Formula & Symmetry & Case & Functional & Remark & Result \\
\hline
zinc-blende GaAs & F-43m & S on As's site next to a vacancy of As, net spin 1 μB at charge +1 and 0 μB at charge 0 & DD-r2SCAN & one charge is never the lowest (negative U); from an extrapolated curve; such values missed their lab check & Franck–Condon relaxation energy in charge state +1 after a vertical transition from charge state 0 0.46 eV \\
N2(ads) on PF3-precovered Ir(111) with a PF3 areal density of 2.9 × 10^14 cm⁻² & - & slab cell with a surface area of 1.03 nm² & rev-vdW-DF2 & - & nearest surface Ir distance from adsorbate N 1.93 Å; adsorbate N–N bond length 1.12 Å \\
bare 2×2 adatom–rest-atom reconstructed (111) face of Si & - & C atom (in CH3; bonded to 3 H, and to Si of the surface; one of 2 alike) of reacted InMe3 (split into CH3In (on Si) and 2 × CH3 (on Si)), surface coverage 0.65 nm⁻² & r2SCAN ΔSCF on r2SCAN+rVV10 geometries & not checked against measurements; the real surface's full reconstruction is left out; other products may be lower & C 1s core-level shift relative to C bonded to 3 H and In in gas-phase InMe3 -0.68 eV; C 1s ΔEi, initial-state part, relative to C bonded to 3 H and In in gaseous TMIn 0.91 eV; final-state contribution to the C 1s core-level shift vs. C bonded to 3 H and In in gas-phase InMe3 -1.59 eV \\
wurtzite gallium nitride & P6_3mc & complex of Mn on the Ga site and the Be interstitial, charge +1, Cs symmetry, local vibrational mode: the 6th highest of 7, in a phonon gap & r2SCAN meta-GGA & its lab check passed, but had no case like this & ν_harm 461 cm⁻¹ \\
a-GaZnO (Ga:Zn = 1:2) & - & Ga atom (bonded to 4 O; 2.53 Å from the defect) at interstitial H (charge -1; as a hydroxyl; nearest metals Ga at 2.4 Å, Ga at 2.5 Å, Zn at 2.8 Å, Ga at 2.8 Å and Zn at 3.3 Å) & r2SCAN meta-GGA & not checked against measurements; a learned potential made the glass; it may ionize in a larger cell; metals trap two of the electrons, and in HSE06 such forms are almost never as stable as charge +1; includes a lasting rearrangement of the glass; without the cell's charged background, about 0.2 eV higher per unit of positive charge; with the core hole its sign may differ & Ga 1s binding energy shift in the initial-state approximation, relative to the Ga mean in the pristine film 0.05 eV; initial-state Ga 1s core-level binding energy shift relative to the same atom in the defect-free structure 0.05 eV \\
near-interfacial O_i defect in the Al2O3-on-4H-SiC(0001) structure & - & 0.4 Å into the amorphous Al2O3 from interface 2, the C face, (000-1), of 4H-SiC against Al2O3, bonded to 3 Si at charge +2, bonded to 2 Al + 1 C at charge -2 & TASK & one site in one model; includes a wider rearrangement of the stack; the defect moves or rebonds away from this site; its depth differs with its charge; the same calculation in HSE06 missed its lab check & disproportionation energy U_eff for 2 D^q → D^(q+1) + D^(q−1), q = +1 -0.65 eV \\
TS1 of aqueous Si-Si oxidation by H2O2 in the Si cluster model SiH(SiH3)2-SiH3 & - & 1 further explicit water, etchant at 1 mol/L, multistep oxidation; at this point: Si-O forms & B3LYP-D4/C-PCM & - & internuclear distance of the scissile Si–Si bond to the leaving group 2.344 Å; magnitude of the unstable-mode frequency 51 cm⁻¹ \\
beta-gallium oxide & - & complex of Cl on the O site and Li on the Ga site, charge 0, spin 1/2, on the Ga site with 4 O at a mean 1.84 Å and the O site with 3 Ga at a mean 1.91 Å, about C1 symmetry, nucleus: Ga with 4 O at 1.82 to 1.89 Å, 1.89 Å from the atom with the most spin & DD-PBE0 on HSE06 geometries & the isotropic part lacks core polarization & isotropic hf interaction constant a of ⁶⁹Ga -76.5 MHz; axial hyperfine coupling constant b of ⁶⁹Ga (with A∥ = a + 2b) 1.39 MHz \\
the second transition state in the aqueous cleavage of the Si-Ge bond of SiH2(GeH3)-GeH3 (a cluster model of SiGe) by water & - & 6 further explicit waters, in pure water, associative path; at this point: Si-Ge breaks & ωB97M-V/SMD//B3LYP-D4 & - & Si(central)–Ge(leaving) Wiberg index 0.28; IAO partial charge of the central Si 0.77 e; q_IAO(leaving Ge) -0.32 e \\
polar orthorhombic (Pca21) Hf0.5Zr0.5O2 with Sc on 9.38% of the cation sites and V on 9.38% of the cation sites & - & stress-free, one quasi-random Hf13Zr13Sc3V3O64 cell, lowest unconstrained path found for polarization reversal in 32 formula units & HSE06 on r2SCAN+rVV10 geometries & not checked against measurements & energy barrier for polarization reversal 7.6 meV per formula unit \\
MgO(100) (clean surface) & - & Ru atom (in a molecule with no bond to the surface; bonded to 10 C) of intact adsorbed Ru(EtCp)2, surface coverage 0.71 nm⁻² & HSE06 ΔSCF on r2SCAN+rVV10 geometries & its lab check passed, but had no case like this; its calibration, in a metal, may not carry over; less sure for a transition metal in a compound & EB(Ru 3d5/2) (adsorbate-free surface E_vac = 0, calibrated to one experimental line) 284.84 eV \\
hafnium diboride & P6/mmm & fluorine trapped by the hafnium vacancy, F adjacent to 6 B and 2 Hf & r2SCAN meta-GGA & rough, from a coarse k-mesh & relaxation volume 1.5 Å3 \\
(111) surface of germanium with every outermost atom terminated by a single hydrogen atom & - & etch step (*Ge)GeH2F + HCl(g) → *GeH + GeH2ClF(g) (HCl breaking the last Ge-Ge back bond), A_cell = 1.25 nm² & HSE06-D3(BJ)//r2SCAN+rVV10 & not checked against measurements & adsorption energy ΔE_ads of the unreacted species (more negative = more strongly bound) -0.35 eV; ΣE(isolated products) − ΣE(isolated reactants) 0.00 eV; energy of reaction from infinitely separated reactants to surface-bound products prior to desorption -0.28 eV; E_des of the gaseous product 0.28 eV \\
clean m-HfO2(-111) & - & reaction Si2H6 → SiH3* + SiH3* (dissociative adsorption), A_cell = 1.31 nm² & r2SCAN+rVV10 & - & newly formed Si–O bond distance in the final state 1.64 Å; newly formed Si–Hf bond distance in the final state 2.82 Å \\
the aqueous cleavage of the Si-O bond of Si(OH)3-OSi(NH2)3 (a cluster model of silicon oxynitride) by H3PO4 & - & 3 further explicit waters, etchant at 1 mol/L, associative path & r2SCAN-D4/SMD//B3LYP-D4 & this method missed its lab check & Δ‡G at 25 °C (greatest increase from the reactants or any preceding local minimum) 63.1 kJ mol⁻¹; log₁₀(k_TST/s⁻¹) per bond (25 °C, [etchant] = 1 M) 1.7 \\
(101) surface of α-cristobalite SiO2 with 4.9 Q³ silanols per nm² & - & reaction O-H* + GeF4 → O-GeF3* + HF (first ligand exchange), A_cell = 1.63 nm² & rev-vdW-DF2//r2SCAN+rVV10 & not checked against measurements & binding energy of the reactant to the surface (negative if bound) -0.47 eV; final-state energy with the by-product desorbed, referenced to the isolated reactants -0.09 eV \\
a-InZnO (In:Zn = 2:1) & - & O atom (bonded to 3 In and 1 Zn; 3.20 Å from the defect) at an O vacancy (charge 0; the missing O was bonded to 3 In and 1 Zn; nearest metals In at 1.7 Å, In at 2.2 Å, Zn at 2.3 Å, In at 2.7 Å and Zn at 3.4 Å) & r2SCAN meta-GGA & not checked against measurements; a learned potential made the glass; it may ionize in a larger cell; with the core hole its sign may differ & O 1s binding energy shift in the initial-state approximation, relative to the O mean in the pristine film -0.51 eV; initial-state O 1s core-level binding energy shift relative to the same atom in the defect-free structure 0.12 eV \\
rutile titanium dioxide & P4_2/mnm & Zn on the Ti site, charge -1, spin 1/2, about Cs symmetry, nucleus: Zn with 6 O at 2.05 to 2.11 Å, part of the defect, 2.11 Å from the atom with the most spin & HSE06 hybrid DFT & this charge is never the stable one; the isotropic part lacks core polarization & ⁶⁷Zn principal hyperfine coupling constant (smallest in magnitude) -9.38 MHz; ⁶⁷Zn HFC tensor eigenvalue of intermediate magnitude -9.48 MHz; largest-magnitude principal value of the ⁶⁷Zn hyperfine tensor -11.1 MHz \\
amorphous multicomponent oxide with In, Ga and Zn cations in a mole ratio of 2:3:1 & - & O atom (bonded to 1 In and 3 Ga at 1.92 to 2.43 Å), quenched sample no. 6, free of defects & r2SCAN meta-GGA & such values missed their lab check; a learned potential made the glass & ¹⁷O quadrupole coupling C_Q (eQV_zz/h) 2.68 MHz; η (EFG) 0.38 \\
surface reaction CF2C(O)CC(CF3)O* → CF3C(O)CC(CF)O* + F* over θ-CuAl2(101) (Al/Cu termination) & - & - & RPBE//rev-vdW-DF2 & the surface itself rearranges & activation energy from the adsorbed reactant 0.59 eV \\
a-GaZnO (Ga:Zn = 2:1) & - & Ga atom (bonded to 4 O; 3.00 Å from the defect) at an O vacancy holding two H (charge 0; as two H on metals; the missing O was bonded to 2 Ga and 1 Zn; nearest metals Ga at 1.7 Å, Zn at 1.8 Å, Ga at 2.1 Å, Ga at 3.0 Å and Ga at 3.3 Å) & HSE06 on r2SCAN geometries & such values missed their lab check; a learned potential made the glass & gallium-71 quadrupolar coupling C_Q 13.8 MHz \\
rutile GeO2 (P42/mnm) with Mo on 4.17% of the Ge sites (1.5×10²¹ cm⁻³) & - & periodic array of neutral dopants, at the undoped r2SCAN lattice, no spin-orbit coupling & r2SCAN meta-GGA & not checked against measurements & shift of the valence band maximum on doping, referenced to the host atomic cores -0.021 eV; band-unfolding weight of the VBM state 99 %; fraction of the valence band edge state on molybdenum 0.1 %; valence band edge spin splitting (minority minus majority) 0.010 eV; shift of the conduction band minimum on doping, referenced to the host atomic cores 0.194 eV; spectral weight PKm(k) of the conduction band edge state 94 % \\
a-SiO2 on monolayer MoS2 & - & Mo atom (bonded to 5 S at 2.35 to 2.39 Å; 2.3 Å from the defect's centre; 3.0 Å into the monolayer MoS2 from the other interface) at an S vacancy (charge 0; 1.5 Å into the monolayer MoS2 from the interface) in a stack & PBEsol ΔSCF on HSE06+D3(BJ) geometries & atoms' shifts narrowly missed their lab check; one small model of the interface; includes a wider rearrangement of the stack; atoms move off their sites & Mo 3d XPS shift relative to the mean line of pristine monolayer MoS2 -0.14 eV; initial-state part of the Mo 3d shift (relative to the mean line inside the monolayer MoS2 without the defect) -0.05 eV; final-state (screening) part of the Mo 3d shift (relative to the mean line inside the monolayer MoS2 without the defect) -0.09 eV \\
uncovered (0001) face of ruthenium & - & band of the antisymmetric C-H stretch of CH2 bonded to C and Ru (one mode per cell) at the reacting site after the step Pt(MeCp)Me3 → C9H15Pt* + H* (Pt(MeCp)Me3 dissociates at a C-H bond of the ring's methyl), 1.0 nm² per periodic cell & r2SCAN+rVV10 & such values missed their lab check in r2SCAN+rVV10; the product may have lower forms & ν̃_harm 3117 cm⁻¹; fundamental frequency in the Morse oscillator model 2984 cm⁻¹; harmonic band position after H → D exchange 2316 cm⁻¹ \\
N-for-Si substitution near the SiO2/Si(001) interface & - & 1.5 Å into the Si from interface 2, at a site bonded to 2 O + 2 Si, Fermi level at the VBM of Si, against N2 molecules and Si & r2SCAN meta-GGA & one site in one model; not checked against measurements & defect formation energy in charge state -2 5.75 eV \\
the reaction SiCl2(CH3)2* → SiCl2CH3* + CH3* on Cu(111) & - & - & harmonic transition-state theory on optB88-vdW//rev-vdW-DF2 & the same calculation in rev-vdW-DF2 missed its lab check on barriers & log10 of the forward rate constant in s⁻¹ at 200 °C -13.6; log10 of the forward rate constant in s⁻¹ at 300 °C -8.9; log10 of the forward rate constant in s⁻¹ at 400 °C -5.6; log10 kb (s⁻¹ per site, unit coverages) at 300 °C -3.7; log10 of the reaction probability per gas-surface collision at 300 °C -20.5 \\
CuCl2(001) surface & - & reaction Cu(CF3COO)* + Cl* → Cu vacancy + CuCl(CF3COO)(g) at a top Cu atom (originally bonded to 4 Cl), 1.67 nm² slab cell & r2SCAN+rVV10 & not checked against measurements; a lower magnetic state may exist & ΔE_des of the etch product 3.07 eV \\
non-crystalline Si3N4 with areal densities of 4.3 fluorine atoms/nm² and 4.3 NH groups/nm² & - & etch step (*N)3SiF + H(g) → (*N)2SiF• + *NH (H• breaking the Si-N back bond, from the N side), reactive Si starting with F, N, N, N neighbours at 1.58, 1.73, 1.77, 1.80 Å, losing its 1.73 Å bond, 1.16 nm² simulation cell & r2SCAN+rVV10 & its edge-sharing tetrahedra may be unusually reactive; one patch of a glass that a learned potential made; one site of one small amorphous model; other bonds change too; the surface is metastable, as it has a lower form & ZPE(product) − ZPE(separated reactants) 0.29 eV \\
gas-phase abstraction Rh(EtCp)(CO)2 + H → Rh(cyclo[C(CHCH3)CHCHCHCH])(CO)2 + H2 & - & - & transition-state theory with Eckart tunneling on r2SCAN-D4//ωB97X-D3(BJ) & not checked against measurements & common logarithm of the high-pressure limiting rate coefficient in cm³ molecule⁻¹ s⁻¹ at 100 °C -10.2; common logarithm of the high-pressure limiting rate coefficient in cm³ molecule⁻¹ s⁻¹ at 200 °C -10.3; common logarithm of the high-pressure limiting rate coefficient in cm³ molecule⁻¹ s⁻¹ at 300 °C -10.4; common logarithm of the high-pressure limiting rate coefficient in cm³ molecule⁻¹ s⁻¹ at 400 °C -10.4 \\
Ti & P63/mmc & He trapped at a vacancy, vacancies in equilibrium, under 1 bar of He, if no compound forms & RPBE on rescaled r2SCAN geometries & not checked against measurements & log₁₀ ceq (dissolved He atoms per host atom, T = 100 °C) -55.4; log₁₀ ceq (dissolved He atoms per host atom, T = 400 °C) -32.9; log₁₀ ceq (dissolved He atoms per host atom, T = 800 °C) -22.4 \\
otherwise clean AlAs(110) & - & reaction CH3* + H* → CH4(g) (recombinative desorption) at two bonded surface atoms (Al-CH3 and As-H), 1.36 nm² cell & r2SCAN+rVV10 & this method missed its lab check on barriers; a higher saddle may lie on the way & activation energy 1.33 eV; ΔE‡_rev (adsorbed products → TS) 1.47 eV \\
single interstitial Bi atom in a-TaC & - & optimized from starting points in the largest free-volume pockets, avg. over sites & r2SCAN meta-GGA & a learned potential made the glass & QTAIM charge of Bi at the equilibrium position -0.14 e; atoms-in-molecules (AIM) volume of Bi at its stable site 23.2 Å3; Bi magnetic moment at the energy minimum 0 μB; shortest Bi–X distance (X = any atom), relaxed geometry 2.55 Å \\